ωB97M-V/C-PCM//B3LYP-D4 predicts that the Si-N cleavage reaction in silicon nitride wet etching by aqueous OH⁻ (model cluster Si(OH)3-NHSiF3) (3 further explicit waters, etchant at 1 mol/L, associative path) (remark: this method missed its lab check; no saddle was found, so a constrained structure stands in for it) has a ΔG‡(TS2) with respect to the separated reactants for Si–N bond scission at 25 °C of 32.2 kJ/mol.
r2SCAN-D4/SMD//B3LYP-D4 gives the aqueous cleavage of the Si-N bond of SiF3-NHBH2 (a cluster model of SiBN) by HF2⁻ (3 further explicit waters, etchant at 1 mol/L, associative path) (remark: this method missed its lab check; in ωB97M-V/SMD it lies below a neighboring minimum, so is no barrier from that side) a Gibbs free energy change from the isolated reactants to the second transition state (hydrogen transfer) at 25 °C of 19.7 kJ/mol and a Gibbs energy of the third transition state relative to the separated reactants (Si-O forms and Si-N breaks, 25 °C) of 14.2 kJ/mol.
PBE0-D3(BJ)/SMD//B3LYP-D4 gives the aqueous cleavage of the Sc-O bond of Sc(OH)2(H2O)-OSc(OH)2(H2O) (a cluster model of Sc2O3) by H2O2 (keeping its O-O bond) (3 further explicit waters, etchant at 1 mol/L, a path on which the metal first binds the new group) (remark: this method missed its lab check; in ωB97M-V/SMD it lies below a neighboring minimum, so is no barrier from that side; includes the metal's uptake of water; the metal may hold too few waters; forms with a further bridge, which can be much lower, were left out) a Gibbs free energy change from the isolated reactants to the second transition state (hydrogen transfer) at 25 °C of -62.4 kJ/mol.
ωB97M-V/C-PCM//B3LYP-D4 predicts that the aqueous hydrolysis of the germanium model compound Ge(GeH3)(OH)2-GeH3 at the Ge-Ge bond (2 further explicit waters, in pure water, direct path with no adduct) (remark: this method missed its lab check; in ωB97M-V/SMD it lies below a neighboring minimum, so is no barrier from that side) has a Gibbs free energy change from the isolated reactants to the second transition state (hydrogen transfer) at 25 °C of 127.3 kJ/mol.
LC-ωPBE-D3(BJ)/SMD//B3LYP-D4 gives the aqueous cleavage of the Si-Ge bond of Si(OH)2-Ge on an edge of a ten-atom cage cut from silicon and capped with H, as on a (100) face, with Si elsewhere (a cluster model of SiGe) by OH⁻ (3 further explicit waters, etchant at 1 mol/L, associative path) (remark: this method missed its lab check; in ωB97M-V/SMD it lies below a neighboring minimum, so is no barrier from that side) a ΔG‡(TS2) with respect to the separated reactants for Si–Ge bond scission at 25 °C of 15.1 kJ/mol.
PBE0-D3(BJ)/SMD//B3LYP-D4 gives the aqueous cleavage of the Si-C bond of SiF3-CH3 (a cluster model of a low-k organosilicate) by water (6 further explicit waters, in pure water, associative path) (remark: this method missed its lab check; in ωB97M-V/SMD it lies below a neighboring minimum, so is no barrier from that side) a ΔG‡ of TS2 (2 H transfers) measured from the separated reactants at 25 °C of 27.0 kJ/mol.
ωB97M-V/SMD//B3LYP-D4 gives aqueous-phase scission of the silicon–nitrogen bond in Si(CH2SiH3)(OH)2-NHSiH3 (a molecular model for SiCN) by the H2F3⁻ ion (3 further explicit waters, etchant at 1 mol/L, associative path) (remark: this method missed its lab check; in ωB97M-V/SMD it lies below a neighboring minimum, so is no barrier from that side) a ΔG‡(TS2) with respect to the separated reactants for Si–N bond scission at 25 °C of -5.3 kJ/mol.
PBE0-D3(BJ)/SMD//B3LYP-D4 gives the aqueous cleavage of the Si-O bond of Si(OH)2-O in the ring Si(OH)2O(SiH2O)3 (a cluster model of SiO2) by HF (3 further explicit waters, etchant at 1 mol/L, associative path) (remark: this method missed its lab check; in ωB97M-V/SMD it lies below a neighboring minimum, so is no barrier from that side) a Gibbs free energy change from the isolated reactants to the second transition state (hydrogen transfer) at 25 °C of 33.8 kJ/mol.
r2SCAN-D4/SMD//B3LYP-D4 gives the aqueous cleavage of the Si-N bond of Si(NH2)F2-N(SiH3)2 (a cluster model of silicon nitride) by H2F3⁻ (3 further explicit waters, etchant at 1 mol/L, associative path) (remark: this method missed its lab check; in ωB97M-V/SMD it lies below a neighboring minimum, so is no barrier from that side) a ΔG‡ of TS2 (2 H transfers) measured from the separated reactants at 25 °C of -17.4 kJ/mol.
LC-ωPBE-D3(BJ)/SMD//B3LYP-D4 gives the aqueous GeH(SiH3)2-OH + HCl reaction (Ge–O cleavage, SiGe cluster model) (3 further explicit waters, etchant at 1 mol/L, its parts already together, associative path) (remark: this method missed its lab check; no saddle was found, so a constrained structure stands in for it) a ΔG‡(TS2) with respect to the separated reactants for Ge–O bond scission at 25 °C of -9.7 kJ/mol.
PBE0-D3(BJ)/SMD//B3LYP-D4 predicts that the aqueous SiF3-OSiH3 + HF reaction (Si–O cleavage, SiO2 cluster model) (no further explicit waters, etchant at 1 mol/L, associative path) (remark: this method missed its lab check; no saddle was found, so a constrained structure stands in for it; in ωB97M-V/SMD it lies below a neighboring minimum, so is no barrier from that side) has a ΔG‡(TS2) with respect to the separated reactants for Si–O bond scission at 25 °C of 19.4 kJ/mol.
ωB97M-V/SMD//B3LYP-D4 predicts that water attack on cluster-modeled AlAs (Al(OH)2(H2O)-AsH2) with Al-As bond rupture in aqueous solution (3 further explicit waters, in pure water, hydrolysis) (remark: this method missed its lab check; in ωB97M-V/SMD it lies below a neighboring minimum, so is no barrier from that side; includes the metal's uptake of water; the metal may hold too few waters) has a Gibbs free energy change from the isolated reactants to the second transition state (hydrogen transfer) at 25 °C of 1.8 kJ/mol.
PBE0-D3(BJ)/SMD//B3LYP-D4 gives the aqueous oxidation of the Ge-Si bond of GeH(GeH3)2-SiH3 (a cluster model of SiGe) by HO2⁻ (3 further explicit waters, etchant at 1 mol/L, multistep oxidation) (remark: this method missed its lab check) a ΔG‡(TS2) with respect to the separated reactants for Ge–Si bond scission at 25 °C of 38.3 kJ/mol.
LC-ωPBE-D3(BJ)/SMD//B3LYP-D4 gives the aqueous-phase reaction of F⁻ with Si(OH)3-Si(SiH3)3 (Si cluster model) that breaks the Si-Si bond (3 further explicit waters, etchant at 1 mol/L, associative path) (remark: this method missed its lab check; the vibrations don't confirm a saddle) a ΔG‡ of TS2 (Si–Si scission, 25 °C) measured from the separated reactants of 50.6 kJ/mol.
PBE0-D3(BJ)/SMD//B3LYP-D4 gives the aqueous cleavage of the Si-P bond of SiH2(OH)-PH2 (a cluster model of phosphorus-doped silicon) by acid hydrolysis with H3O⁺ (3 further explicit waters, etchant at 1 mol/L, direct path with no adduct) (remark: this method missed its lab check; no saddle was found, so a constrained structure stands in for it; probably too high, as the hydronium must stay beside the bond) a Gibbs energy of the second transition state relative to the separated reactants (Si-O forms, Si-P breaks and H transfer, 25 °C) of 62.3 kJ/mol.
LC-ωPBE-D3(BJ)/SMD//B3LYP-D4 gives the Zn(OH)(H2O)2-OZn(OH)(H2O)2 cluster (model of an In-, Ga-, Zn- or Sn-based oxide such as IGZO or ITO) undergoing Zn-O bond cleavage by oxalic acid in aqueous solution (3 further explicit waters, etchant at 1 mol/L, a path on which the metal first binds the new group) (remark: this method missed its lab check; no saddle was found, so a constrained structure stands in for it; includes the metal's uptake of water; the metal may hold too few waters; forms with a further bridge, which can be much lower, were left out) a Gibbs energy at 25 °C of the second transition state, where the zinc–oxygen bond forms, referenced to infinitely separated reactants of -75.9 kJ/mol.
LC-ωPBE-D3(BJ)/SMD//B3LYP-D4 predicts that the aqueous oxidation of the Si-Si bond of Si(OH)3-Si(SiH3)3 (a cluster model of silicon) by peracetic acid (3 further explicit waters, etchant at 1 mol/L, multistep oxidation) (remark: this method missed its lab check; in ωB97M-V/SMD it lies below a neighboring minimum, so is no barrier from that side) has a Gibbs free energy change from the isolated reactants to the second transition state (hydrogen transfer) at 25 °C of 59.6 kJ/mol.
ωB97M-V/C-PCM//B3LYP-D4 gives the aqueous cleavage of the Si-Si bond of SiF-Si at a corner of a ten-atom cage cut from silicon and capped with H, as on a (111) face (a cluster model of silicon) by F⁻ (3 further explicit waters, etchant at 1 mol/L, associative path) (remark: this method missed its lab check; no saddle was found, so a constrained structure stands in for it) a ΔG‡ of TS2 (Si–Si scission, 25 °C) measured from the separated reactants of 56.5 kJ/mol.
LC-ωPBE-D3(BJ)/SMD//B3LYP-D4 gives the aqueous cleavage of the Si-P bond of SiH2(OH)-PH2 (a cluster model of phosphorus-doped silicon) by OH⁻ with N(CH3)4⁺ (3 further explicit waters, etchant at 1 mol/L, its parts already together, associative path) (remark: this method missed its lab check; in ωB97M-V/SMD it lies below a neighboring minimum, so is no barrier from that side) a ΔG‡(TS2) with respect to the separated reactants for Si–P bond scission at 25 °C of 8.1 kJ/mol.
ωB97M-V/SMD//B3LYP-D4 predicts that the aqueous cleavage of the Zr-N bond of Zr(OH)3-NHZr(OH)3 (a cluster model of the oxidised surface of a nitride of Zr) by H3PO4 (3 further explicit waters, etchant at 1 mol/L, a path on which the metal first binds the new group) (remark: this method missed its lab check; includes the metal's uptake of water; the metal may hold too few waters; forms with a further bridge, which can be much lower, were left out) has a ΔG‡(TS2) with respect to the separated reactants for Zr–N bond scission at 25 °C of -148.1 kJ/mol.
PBE0-D3(BJ)/SMD//B3LYP-D4 predicts that the aqueous cleavage of the In-O bond of In(OH)2(H2O)-OGa(OH)2(H2O) (a cluster model of an oxide of In, Ga, Zn or Sn, such as IGZO or ITO) by HF with H3O⁺ (3 further explicit waters, etchant at 1 mol/L, its parts already together, a path on which the metal first binds the new group) (remark: this method missed its lab check; includes the metal's uptake of water; the metal may hold too few waters; forms with a further bridge, which can be much lower, were left out) has a ΔG‡(TS2) with respect to the separated reactants for In–O bond scission at 25 °C of -64.6 kJ/mol.
ωB97M-V/SMD//B3LYP-D4 gives aq. H2O2 oxidation of In(OH)2(H2O)-AsH2 (In-As bond, InAs cluster model) (no further explicit waters, etchant at 1 mol/L, multistep oxidation) (remark: this method missed its lab check; in ωB97M-V/SMD it lies below a neighboring minimum, so is no barrier from that side; includes the metal's uptake of water; the metal may hold too few waters) a ΔG‡ of TS2 (2 H transfers) measured from the separated reactants at 25 °C of -228.5 kJ/mol.
LC-ωPBE-D3(BJ)/SMD//B3LYP-D4 predicts that aqueous-phase scission of the silicon–germanium bond in SiH2(GeH3)-GeH3 (a molecular model for SiGe) by the HF2⁻ ion (6 further explicit waters, etchant at 1 mol/L, associative path) (remark: this method missed its lab check; no saddle was found, so a constrained structure stands in for it) has a ΔG‡(TS2) with respect to the separated reactants for Si–Ge bond scission at 25 °C of 102.0 kJ/mol and a free energy of the third transition state (Si–F bond forming, hydrogen transfer) with respect to the isolated reactants at 25 °C of 106.0 kJ/mol.
r2SCAN-D4/SMD//B3LYP-D4 predicts that the wet-etch step in which aqueous F⁻ breaks the Si-Br bond of Si(SiH3)3-Br (a model cluster for silicon previously etched with a halogen) (1 further explicit water, etchant at 1 mol/L, associative path) (remark: this method missed its lab check; no saddle was found, so a constrained structure stands in for it; with so few waters the separated reactants lie too high, so the etchant seems too reactive) has a ΔG‡(TS2) with respect to the separated reactants for Si–Br bond scission at 25 °C of -71.2 kJ/mol.